Computed values

corundum (aluminum(III) oxide), Cr(Al), charge -2, spin 5/2, about C3 symmetry, nucleus: Al with 6 O at 1.83 to 1.99 Å, 3.24 Å from the atom with the most spin, mean of 3 alike | HSE06 (remark: the isotropic part lacks core polarization) | isotropic hyperfine parameter a for ²⁷Al 2.16 MHz | ²⁷Al anisotropic hyperfine constant b (A∥ = a + 2b) 0.59 MHz